Simulation summary

| Crystal | Symmetry | Method | Average distance from Bi to its 9 nearest neighbors [angstrom] |
|---|---|---|---|
| Ca2Ag2BiSb | Pmc21 | r2SCAN | 3.139 |